Simulation summary

According to HSE06, the Ca$_\text{Al}$-S$_\text{N}$ associate in wurtzite aluminum nitride (space group P6$_{3}$mc, No. 186) (ground-state configuration in each charge state) (remark: the pair may not be bound; not checked against measurements) has a transition level above valence band (+2/+1) of 0.20 eV, a pressure coefficient of the transition level's height above the valence band (+2/+1) of -4 meV/GPa and a pressure coefficient of the transition level's depth below the conduction band (+2/+1) of 48 meV/GPa. According to HSE06, Nb on Hf's site next to Si on Hf's site in monoclinic HfO2 (space group P21/c) (net spin 0 μB at charge +1 and 1 μB at charge 0) has a transition level above valence band (+1/0) of 4.07 eV and a transition level below conduction band (+1/0) of 1.65 eV. At the DD-r²SCAN level, the La$_\text{Al}$-La$_\text{Al}$ associate in sapphire (alumina) (ground-state configuration in each charge state) (remark: not checked against measurements) shows a transition level above valence band (0/-1) of 9.32 eV, a pressure coefficient of the transition level's height above the valence band (0/-1) of 21 meV/GPa and a pressure coefficient of the transition level's depth below the conduction band (0/-1) of 29 meV/GPa. At the HSE06 level, the F$_\text{i}$-H$_\text{i}$ associate in wurtzite gallium nitride (spin-polarized, total moment 0 μB at charge state +2 and 1 μB at charge state +1) (remark: the same atoms are lower as another defect; it has rearranged away from the named sites) shows a transition level above valence band (+2/+1) of 1.50 eV and a transition level below conduction band (+2/+1) of 1.72 eV. According to HSE06 + a hydrogenic model with r²SCAN's band mass, the I$_\text{Se}$ defect in ZnMgSe$_{2}$ (space group P-4m2, No. 115) (alloy with an ordered atomic arrangement) (remark: the host's gap may be too narrow; this method missed its lab check) has a transition level above valence band (+1/0) of 2.90 eV and a transition level below conduction band (+1/0) of 0.04 eV. At the DD-r²SCAN level, the Re$_\text{Si}$ defect in 4H-silicon carbide (space group P6$_{3}$mc, No. 186) (ground-state configuration in each charge state) (remark: its two charges lie on unlike sites or axes; not checked against measurements) shows a transition level above valence band (+1/0) of 2.15 eV, a pressure coefficient of the transition level's height above the valence band (+1/0) of 5 meV/GPa and a pressure coefficient of the transition level's depth below the conduction band (+1/0) of -2 meV/GPa. According to r²SCAN with HSE06 band edges, the Mn$_\text{i}$ defect in normal spinel magnesium aluminate (remark: a lower state may be missing; less sure for a partly filled d or f shell; an unsure finite-size correction; the host's gap may be too narrow) has a transition level above valence band (+4/+3) of 1.39 eV, a transition level below conduction band (+4/+3) of 5.79 eV, a transition level above valence band (+3/+2) of 2.28 eV and a transition level below conduction band (+3/+2) of 4.90 eV. At the DD-RSH-CAM level, the W$_\text{Zn}$ defect in Zn$_{7}$MgSe$_{8}$ (space group F-43m, No. 216) (alloy with ordered site occupancy, 4b crystallographic site with 4 adjacent selenium atoms, 2.47 Å away on average) (remark: spin-orbit coupling matters here, and is left out; less sure for a partly filled d or f shell) shows a transition level above valence band (+2/+1) of 1.50 eV, a transition level below conduction band (+2/+1) of 1.70 eV, a transition level above valence band (+1/0) of 2.16 eV, a transition level below conduction band (+1/0) of 1.04 eV, a transition level above valence band (0/-1) of 3.07 eV and a transition level below conduction band (0/-1) of 0.13 eV. According to HSE06 on r²SCAN geometries, an extra Ir atom in amorphous SiOₓ with x = 1.5 (mean over cells' lowest sites) (remark: not checked against measurements; the glass is a bond-switching model; inside a band) has a transition level above valence band (+3/+2) of -0.52 eV and a transition level above valence band (+2/+1) of -0.47 eV. At the HSE06 level, the Be$_\text{Hf}$ defect in HZO (HfZrO$_{4}$) (space group P2$_{1}$, No. 4) (alloy with an ordered atomic arrangement) (remark: the host's gap may be too narrow) shows a transition level above valence band (0/-2) of 1.60 eV and a transition level below conduction band (0/-2) of 4.13 eV. According to HSE06, the C$_\text{B}$-C$_\text{B}$ associate in c-boron nitride (ground-state configuration in each charge state) (remark: not checked against measurements) has a transition level above valence band (+1/0) of 4.11 eV, a pressure coefficient of the transition level's height above the valence band (+1/0) of 16 meV/GPa and a pressure coefficient of the transition level's depth below the conduction band (+1/0) of -13 meV/GPa. According to DD-RSH-CAM, the Y$_\text{Zn}$ defect in zincblende zinc sulfide (remark: a less sure level; a charge may not be stable; this method missed its lab check) has a transition level above valence band (+1/0) of 4.02 eV, a transition level below conduction band (+1/0) of 0.08 eV, a transition level above valence band (0/-1) of 4.04 eV and a transition level below conduction band (0/-1) of 0.06 eV. According to HSE06, the Ni$_\text{Ga}$ defect in zincblende gallium arsenide (space group F-43m, No. 216) (ground-state configuration in each charge state) has a transition level above valence band (-1/-2) of 1.26 eV, a pressure coefficient of the transition level's height above the valence band (-1/-2) of 1 meV/GPa and a pressure coefficient of the transition level's depth below the conduction band (-1/-2) of 116 meV/GPa. When GaAs (F-43m) is measured, the defect level above the valence band is 0.35 eV (single crystal, for Ni, acceptor, Ni3+/Ni2+, Ga site, Hall effect vs temperature). At the DD-RSH-CAM level, the Fe$_\text{Si}$ defect in silicon carbodiimide nitride (Si$_{2}$CN$_{4}$) (space group Aea2, No. 41) (remark: less sure for a partly filled d or f shell; this method missed its lab check) shows a transition level above valence band (+1/0) of 0.91 eV, a transition level below conduction band (+1/0) of 6.55 eV, a transition level above valence band (0/-1) of 1.64 eV, a transition level below conduction band (0/-1) of 5.82 eV, a transition level above valence band (-1/-2) of 5.06 eV and a transition level below conduction band (-1/-2) of 2.39 eV. According to DD-RSH-CAM, the H$_\text{i}$ defect in sphalerite-type cadmium telluride (remark: spin-orbit coupling matters here, and is left out; this method missed its lab check) has a transition level above valence band (+1/-1) of 1.45 eV and a transition level below conduction band (+1/-1) of 0.51 eV. At the DD-r²SCAN level, the O$_\text{i}$ defect in hexagonal lanthanum oxide (spin-polarized, total moment 1 μB at charge state -1 and 0 μB at charge state -2) (remark: one charge is never the lowest (negative U)) shows a transition level above valence band (-1/-2) of 2.17 eV and a transition level below conduction band (-1/-2) of 3.86 eV.